Computed values

## B9 C2 N9 [P1]
DFT-HSE06 results
computed smallest valence-to-conduction band separation at the same k-point: 3.52 eV

## Be4Al4C2Se3S3 [Pmm2]
DFT-HSE06 results
computed smallest valence-to-conduction band separation at the same k-point: 2.82 eV

## Ca3Zn3Sb4 [I-43d]
DFT-HSE06 results
computed smallest valence-to-conduction band separation at the same k-point: 1.10 eV

## Zr8Ta3SbO26 [C2]
DFT-HSE06 results
computed smallest valence-to-conduction band separation at the same k-point: 4.32 eV